DFT results

Ni(CO)4 on Si-terminated NiSi2(111) with 15.6 preadsorbed Si atoms per nm², 1.15 nm² cell / rev-vdW-DF2 / Ni-C bond length of the adsorbed species 1.81 Å / C-O bond length of the adsorbed species 1.15 Å